DFT results

According to rev-vdW-DF2, Hf2LaNaO6 (R3, No. 146) has a me* of 1.13 mₑ.